DFT results

CoPdSi2 (P2_1) / PBE / average volume per atom 12.6 Å3/atom
monoclinic ZrO2 (P21/c), (010) surface, 7.9 Å film / r²SCAN / CBM depth below vacuum 1.29 eV; vs experiment: ZrO2 (phase not stated): electron affinity 2.4 eV
ordered W0.5Mo0.5, (100) thin film, ~8 Å thick, outermost Mo replaced by Nb / PBEsol / calculated E_g 0.00 eV
NaNCO (R3m), neutral Na vacancy, 52-atom host supercell / PBE / total spin moment m_s of the cell 1 Bohr magnetons / maximum local spin moment 0.035 Bohr magnetons
Nb2WVO8(0 1 0) surface (Cmm2), thickness t = 10.2 Å / HSE06 (remark: not the ground state) / maximum local spin moment 1.854 Bohr magnetons
ordered HgS0.5Se0.5 (P3m1) / LDA (remark: doubtful: it includes the strain energy of another functional's geometry) / formation energy -0.20 eV per atom
Ge7Si5 (P3m1), In incorporated on the Si sublattice (site 1 of 5), sublattice concentration 1/15 / r²SCAN (remark: doubtful) / energy of substitution 0.87 eV
La9Pd4Pt2 (P1) / rSCAN / density of states within about 0.4 eV of the Fermi energy 0.970 states/eV per atom
VSnSe4 (P2/m), 2D form, 1 monolayer / PBE+D3(BJ) / nearest-neighbor distance averaged over all atoms 2.546 Å / separation of the outermost nuclei along the surface normal 3.158 Å / a-axis length 3.500 Å / unit-cell parameter b 6.584 Å
MgZrRuIn (P4mm) / PBEsol / calculated E_g 0.00 eV
ordered GaAs0.2Sb0.8(1 0 0) surface (Imm2), thickness t = 4.3 Å / PBE / CBM depth below vacuum 3.89 eV
α-PtO2 (P-3m1), sheet, 5 layers / LDA / ionization potential 7.25 eV
Ba2HfZrO6 (P4/mmm), N incorporated on the O sublattice (next to 2 Hf), sublattice concentration 1/18 / PBE0@PBE (remark: doubtful) / calculated largest eigenvalue gap in the neighborhood of the Fermi level 2.645 eV
HfSi5N8 (I-4), neutral N vacancy (next to 3 Si), 28-atom host supercell / LDA / total spin moment m_s of the cell 0.992 Bohr magnetons / maximum local spin moment 0.371 Bohr magnetons
WTi5C6 (C2/m), (100) surface, 12.8 Å film / LDA / nearest-neighbor distance averaged over all atoms 2.083 Å / film thickness t from the outermost nuclear positions 10.69 Å / minimum atomic pair distance r_min 2.037 Å
InSn(0 1 0) surface (C2/m), thickness t = 8.5 Å / PBE / WF 3.77 eV